DFT results

rhombohedral Cd2HgZnS4 (#160) was studied in r2SCAN, where its E_form equals -0.66 eV atom⁻¹.